adsorbed NH2 on Mo(110) with preadsorbed (CH3)3CN at 1.7 per nm², 1.75 nm² cell by RPBE//rev-vdW-DF2 (remark: the same calculation in rev-vdW-DF2 missed its lab check on clean surfaces) => formation energy referenced to gas-phase NH3 and H2 -0.74 eV
otherwise Cl-covered Si(001) with a (2×1) reconstruction, reaction SiH3CH3(g) → SiH2CH3* + H* (dissociative adsorption) at the two atoms of one dimer (bare Si and bare Si), 2.36 nm² cell by RPBE//r2SCAN+rVV10 (remark: r2SCAN+rVV10 missed its lab check on barriers) => Ea from the adsorbed state 0.31 eV, ΔETS with reactants at infinite separation as reference 0.18 eV, reverse barrier 1.85 eV
unsupported w-ZnO(11-20) film (P6_3mc, 10 cation layers), with 3 H2O taken up on each face per 29 Å² cell by r2SCAN+rVV10 (remark: not checked against measurements) => cation layer 1 effective coordination number (layers numbered from the surface, mean of top and bottom) 3.9, cation layer 2 effective coordination number (layers numbered from the surface, mean of top and bottom) 4.0, cation layer 3 effective coordination number (layers numbered from the surface, mean of top and bottom) 4.0, cation layer 4 effective coordination number (layers numbered from the surface, mean of top and bottom) 4.0, cation layer 5 effective coordination number (layers numbered from the surface, mean of top and bottom) 4.0
CCHCHCHC(C)CHC adsorbed on Ru(0001) by rev-vdW-DF2 => shortest C-Ru distance (adsorbate C, surface Ru) 1.96 Å, longest carbon-carbon bond length in the adsorbate 1.49 Å